First-principles data

[r2SCAN on r2SCAN+rVV10 geometries] OH-terminated α-cristobalite SiO2(101) bearing 4.9 single Si–OH groups per square nanometer, C atom (in C2F4; bonded to 2 F and C, and to Si of the surface) of reacted C2F4 (turned into C2HF4O (with OH from the slab, on Si)), θ = 0.61 nm⁻² (remark: other products may be lower): C Bader charge (ground state) = 0.60 e, net Bader charge of the core-ionized carbon atom, core-hole charge included = 0.05 e, core-hole-induced increase in the adsorbate's Bader electron count (overestimates CT) = 0.29